DFT results

| Formula | Space group | Case | Method | Remark | Surface energy γ [J/m²] |
|---|---|---|---|---|---|
| MnP-type PdSi | Pnma | (111) facet | r2SCAN+rVV10 | - | 1.54 |
| C2Y3 | P-3m1 | (0001) facet | r2SCAN+rVV10 | - | 0.67 |
| CuTe | P3m1 | (10-10) facet | r2SCAN+D4 | - | 0.33 |
| FeAl | R-3m | (10-11) surface | r²SCAN | - | 1.87 |
| CuSi3Ti3 | Cmcm | (114) facet | r²SCAN | - | 1.80 |
| Cu3Ga3Ir7Li3Sb4Ti7 | R3 | (3-2-12) facet | r²SCAN | may be polar | 1.70 |
| rocksaline MgN2W | - | (10-13) facet | r2SCAN+rVV10 | - | 3.20 |
| Ge3O16Ti3Zn4 | R32 | (10-11) facet | r²SCAN | - | 1.09 |